Calculated properties

r2SCAN predicts that Pd3HfSr2Sb4 [P-4m2, no. 115] has a plasma frequency ω_p of 3.31 eV, an rms electron group velocity at E_F of 4.51 ×10⁵ m/s, a ρ_0λ product of 27.8 ×10⁻¹⁶ Ω m², a minimum plasma frequency of 0.93 eV, a largest intraband plasma frequency of 4.00 eV and a ρ × λ (best axis) of 20.0 ×10⁻¹⁶ Ω m².